Simulation summary

## alpha-Al₂O₃, Niᵢ, lowest formation energy configuration for each q
HSE results
remark: not checked against measurements
algebraically smallest eigenvalue of Pij, the elastic dipole tensor, in the 0 charge state (positive if the crystal expands): 15.9 eV
P2 (q = 0), elastic dipole tensor eigenvalue with P1 ≤ P2 ≤ P3 (positive for expansion): 17.7 eV
maximum eigenvalue of the elastic dipole tensor Pij for q = 0 (positive = expansive): 23.8 eV